Simulation summary

hydroxylated α-cristobalite SiO$_2$(101) (single silanols, 4.9 OH/nm²), band of the symmetric C-H stretch of CH3 bonded to N (2 modes per cell) at the reacting site after the step O-H* + SiMe2(NMe2)2 → O-SiMe2(NMe2)* + HNMe2, 1.6 nm² cell by rev-vdW-DF2 (remark: such values missed their lab check in r2SCAN+rVV10; the product may have lower forms) -> intensity-weighted harmonic frequency ΣI_iω_i/ΣI_i 2896 cm^-1
gaseous ZnH(OH), name: hydrido(hydroxo)zinc by r²SCAN-D4//ωB97X-D3(BJ) (remark: not checked against measurements) -> vertical ionisation energy (VIE) 10.84 eV, adiabatic ionization energy 10.61 eV